DFT results

When Ge5TeSe4 in C2/m is calculated with r²SCAN (remark: has imaginary modes), the lowest phonon frequency ω_min (imaginary shown as negative) is -119 1/cm. We ran r²SCAN on gadolinium orthogallate in R-3c (remark: has imaginary modes) and found that its lowest phonon frequency ω_min (imaginary shown as negative) is -35 1/cm and its frequency of the highest phonon mode is 727 1/cm. We ran r²SCAN on VY3O7 in C222_1 (remark: has imaginary modes) and found that its lowest phonon frequency ω_min (imaginary shown as negative) is -283 1/cm, its frequency of the highest phonon mode is 825 1/cm and its highest LO phonon frequency at Γ is 825 1/cm. When CrIn3F6 in Fm-3m is calculated with r²SCAN+U (remark: has imaginary modes), the lowest phonon frequency ω_min (imaginary shown as negative) is -91 1/cm, the frequency of the highest phonon mode is 543 1/cm and the highest LO phonon frequency at Γ is 543 1/cm. We ran r²SCAN+rVV10 on PuO2(SeO3) in P21/m (remark: has imaginary modes) and found that its lowest phonon frequency ω_min (imaginary shown as negative) is -54 1/cm, its frequency of the highest phonon mode is 1006 1/cm and its highest LO phonon frequency at Γ is 1006 1/cm. When AuNb(PO4)2 in C2/m is calculated with r²SCAN (remark: has imaginary modes), the lowest phonon frequency ω_min (imaginary shown as negative) is -54 1/cm, the frequency of the highest phonon mode is 1242 1/cm and the highest LO phonon frequency at Γ is 1241 1/cm. When Pd2SrF8 in C2/m is calculated with r²SCAN (remark: has imaginary modes), the lowest phonon frequency ω_min (imaginary shown as negative) is -37 1/cm, the frequency of the highest phonon mode is 650 1/cm and the highest LO phonon frequency at Γ is 650 1/cm. When Ca2OSe in P4/nmm is calculated with r²SCAN (remark: has imaginary modes), the lowest phonon frequency ω_min (imaginary shown as negative) is -41 1/cm, the frequency of the highest phonon mode is 544 1/cm and the highest LO phonon frequency at Γ is 544 1/cm.